rev-vdW-DF2 predicts that NH2N* → NH2* + N* on Ru(10-15) (remark: not checked against measurements) has a ΔE of reaction with adsorbates at infinite separation of -2.01 eV.